formula  symmetry  system  theory  remark  result
Ta2C  P-3m1  Pt migration by the vacancy mechanism, on Ta's site, paired with a vacancy of Ta  r²SCAN  not checked against measurements; the host rearranges differently round the pair and the lone vacancy  binding energy of the solute–vacancy pair (positive values mean binding) 1.00 eV
clean Ir(111) single-crystal surface  -  ordered monolayer of the phosphonic acid C7H9O3P (R-PO(OH)2 → RPO3H* + ½ H2, R = benzyl), molecular coverage 3.93 nm⁻², 2 per periodic cell  rev-vdW-DF2  this kind of calculation missed its lab check  adlayer thickness from the outermost atom of the uncoated surface to that of the adsorbates, disregarding hydrogen 7.3 Å
ordered AlSb0.5As0.5  P-4m2, No. 115  Co incorporated on the Al sublattice (CoAl), chemically ordered alloy, growth conditions giving the lowest formation energy, Δμ(Co) = -0.6 eV, Δμ(Al) = -0.47 eV with respect to elemental Co and Al  r²SCAN+rVV10 with HSE06 band edges  not checked against measurements  defect formation energy of the +2 charge state for E_F at the valence band edge 2.57 eV; defect formation energy of the 0 charge state for E_F at the valence band edge 2.08 eV; defect formation energy of the -1 charge state for E_F at the valence band edge 2.63 eV; defect formation energy of the -2 charge state for E_F at the valence band edge 4.34 eV; defect formation enthalpy with the Fermi energy at midgap 1.97 eV
InGaZnO4 (R3m) with Ge on 11.1% of the Zn sites (1.4×10²¹ cm⁻³)  -  crystal with Ga and Zn in separate layers, periodic array of neutral dopants, at the undoped r2SCAN lattice, site symmetry m, no spin-orbit coupling  TASK on r²SCAN geometries  not checked against measurements  ratio of doped to pristine band group velocity at the Fermi level, with supercell folding corrected for 1.06; Fermi-surface spectral weight of the unfolded band 92 %; Ge-projected weight of the band at E_F 3.7 %; percentage contribution of the replaced atom to the undoped band at the Fermi level 1.1 %
corundum (Al2O3)  -  C-Cl pair (CO–ClO), charge 0, spin 1/2, about C1 symmetry, nucleus: C with 4 Al at 1.90 to 1.97 Å, part of the defect and with the most spin  r²SCAN on HSE06 geometries  -  net spin within the atom's Voronoi cell 0.737 electrons
gaseous Cl2O  -  name: dichlorine monoxide  binary-encounter-Bethe (BEB) theory on G0W0 levels//ωB97X-D3(BJ)  not checked against measurements  σ_ion (total, electron impact, 12 eV) 0.0785 Å²; σ_ion (total, electron impact, 15 eV) 0.892 Å²; σ_ion (total, electron impact, 20 eV) 2.62 Å²; σ_ion (total, electron impact, 30 eV) 5.21 Å²; σ_ion (total, electron impact, 50 eV) 7.50 Å²; σ_ion (total, electron impact, 70 eV) 8.05 Å²
reaction AlH3(N(CH3)3)* → AlH3* + N(CH3)3* on Al-terminated θ-CuAl2(001) precovered with 1.1 iPr-amd per nm²  -  1.83 nm² cell, iPr-amd: N,N'-diisopropylacetamidinate  harmonic transition-state theory on RPBE//rev-vdW-DF2  may be too fast, as any rise to the separated fragments isn't counted  base-10 logarithm of the forward reaction rate constant in s⁻¹ at 200 °C 4.1; base-10 logarithm of the forward reaction rate constant in s⁻¹ at 300 °C 5.7; base-10 logarithm of the forward reaction rate constant in s⁻¹ at 400 °C 6.9; log10 of the reactive sticking probability at 300 °C, assuming no blocking by the layer -8.9
dissociation step Zn(C2H5)2(ad) → Zn(C2H5)(ad) + C2H5(ad) on Rh(111) precovered with 5.0 × 10¹⁴ C2H5/cm²  -  simulation cell of 1.01 nm² in the surface plane  harmonic transition-state theory on optB88-vdW//rev-vdW-DF2  the same calculation in rev-vdW-DF2 missed its lab check on clean surfaces' barriers; an adsorbed state may be short-lived; only a state on top of the layer, and a chemisorbed one may have been missed; the saddle has no imaginary mode on a rigid slab; getting through the layer probably has a higher barrier; the saddle is mainly another motion than the bond's breaking; may be too fast, as any rise to the separated fragments isn't counted  base-10 logarithm of the forward reaction rate constant in s⁻¹ at 200 °C 8.0; base-10 logarithm of the forward reaction rate constant in s⁻¹ at 300 °C 8.5; base-10 logarithm of the forward reaction rate constant in s⁻¹ at 400 °C 8.9
HfO2  Pca21, No. 29  Zr incorporated on the Hf sublattice (ZrHf), charge -1, spin 1/2, about C1 symmetry, nucleus: Hf with 7 O at 2.06 to 2.22 Å, 3.51 Å from the atom with the most spin  r²SCAN on HSE06 geometries  the electron may be partly the host's own  net spin within the atom's Voronoi cell 0.017 electrons
monoclinic ZrO2  P21/c, No. 14  Y incorporated on the Zr sublattice (YZr), charge +1, spin 1, about C1 symmetry, nucleus: O with 2 Zr at 2.17 to 2.20 Å and 1 Y at 2.37 Å, with the most spin  DD-PBE0 on HSE06 geometries  a lower, rearranged state exists  isotropic ¹⁷O hyperfine constant A_iso -19.7 MHz; anisotropic ¹⁷O hyperfine coupling constant b (A∥ = a + 2b) -59.5 MHz; electric quadrupole interaction constant eQV_zz/h of O-17 -14.2 MHz; net spin within the atom's Voronoi cell 0.800 electrons
Cu  Fm-3m, No. 225  substitutional Ta-P pair (both on Cu sites), cell with 108 lattice sites, actual separation 4.46 Å, nominal site separation 4.37 Å, 2 mutual host neighbours  RPBE on rescaled r²SCAN geometries  the same calculation in r2SCAN missed its lab check on indium's pairs in Cu and Ag  binding energy of the complex (positive if association is favoured) 0.054 eV
saddle point for the gas-phase WO(CH3O)F3 + CH3OH → WO(CH3O)2F2 + HF protonolysis reaction  -  singlet pathway  ωB97X-D3(BJ)  -  imaginary-mode wavenumber (magnitude) 566 cm^-1; sum of Hirshfeld charges on the atoms of the first reactant -0.11 e